* Ti3Ir (P4/mmm): GAM density of states within about 0.2 eV of the Fermi energy 1.569 states/eV per atom, average vF 2.575 10⁵ m/s, G_Hill 80.45 GPa, Young's modulus (Voigt–Reuss–Hill average) 206.0 GPa, energy per atom referenced to the Pm-3n structure -2.31 meV/atom, Voigt-Reuss-Hill Poisson ratio ν_VRH 0.280
* Ag3NbSe2Te2 (Fmm2), on the lattice of K3NbSe2Te2: HISS (remark: doubtful) effective mass of electrons 1.16 m0
* HfPdCu (I4mm, #107), (110) plane strained biaxially by -0.5%: r2SCAN atomic volume 15.8 Å³/atom
* Ru2NiCuAl2 (P4mm, #99): PBEsol formation energy -0.31 eV per atom